Simulation summary

We ran SevenNet-0 (machine-learned potential) on TiAlCu3 [R3m] (R3m ordered phase, 50% dissimilar pairs) (remark: doubtful: a label or description may not fit the structure that was computed) and found that its energy relative to the R3m ordering with 57% unlike pairs is 15.35 meV per atom.